Computed values

Calculations on Au2Te2Se (space group C2/m) with r2SCAN meta-GGA yield a lowest optical phonon at the zone centre (negative if imaginary) of -30.85 cm⁻¹.

Calculations on PbGe5Si2 (space group Pmm2) with DFT-LDA yield a density of states within about 0.4 eV of the Fermi level of 0.074 states/eV per atom.

Calculations on MgO2 (space group Pnnm) with GGA-PBEsol yield a highest zone-centre vibration of the computed cell of 922.4 cm⁻¹.

With GGA-PBEsol, we obtain for Rh3Nb2Mn (space group P4/mmm) (remark: not the ground state) a transverse speed of sound in a polycrystal of 2.850 km/s and an elastic Debye temperature of 388.8 K.

With BLYP, we obtain for Ir2SrAs2 (space group I4/mmm) a volume of 21.9 Å³/atom.

Calculations on CaAg2SiSe4 (space group I222) with HISS yield a calculated band gap of 1.33 eV.

With r2SCAN meta-GGA, we obtain for CuNi2Zr (space group P4/mmm) a density of states within about 0.2 eV of the Fermi level of 0.307 states/eV per atom, a mean Fermi velocity of 5.253 10⁵ m/s, a Drude plasma energy (mean over directions) of 4.294 eV, a Drude plasma energy (in the basal plane) of 4.768 eV, a Drude plasma energy (along c) of 3.138 eV and a resistivity times mean free path, ρλ (mean over directions) of 15.42 10⁻¹⁶ Ω m².

Calculations on Be4Si3CN8 (space group C2) (under uniaxial strain of -3.6% in the [001] direction) with AM05 yield a mean electronic relative permittivity of 4.555 and a long-wavelength refractive index (mean over directions) of 2.134.

With HSE06 hybrid DFT, we obtain for Al3CuAg2 (space group Pm) an energy of formation of -0.04 eV/atom.

With GGA-PBEsol, we obtain for Au2Cs4PAs (space group Amm2) (remark: doubtful) a mean electronic relative permittivity of 7.566 and a long-wavelength refractive index (mean over directions) of 2.751.

With r2SCAN meta-GGA, we obtain for Ag2CuAl (space group P4/mmm) a density of states within about 0.4 eV of the Fermi level of 0.277 states/eV per atom and a highest zone-centre vibration of the computed cell of 263.1 cm⁻¹.

Calculations on Na3MnH6 (space group R-3) (-3.6% biaxial strain in the (11-20) plane, other dimensions held) with HSE06 hybrid DFT (remark: without LO-TO splitting) yield a top optical phonon of 1844 cm-1.

With HSE06 hybrid DFT, we obtain for Ga2Y3ScN6 (space group P3m1) (keeping the ScIn3Ga2N6 lattice) a calculated smallest direct gap of 2.986 eV.

Calculations on Zn7MgSSe7 (space group P3m1) with r2SCAN meta-GGA yield a hole mass (harmonic mean over directions) of 0.422 m_e.

Calculations on RbF2 (space group I4/mmm) (+1% uniaxial strain along [100]) with SevenNet-l3i5 (machine-learned potential) yield a volume of 20.1 Å³/atom.

With HSE06 hybrid DFT, we obtain for SnZrSe3Te (space group P3m1) (keeping the ZrPtSe3Te lattice) a calculated band gap of 0.00 eV.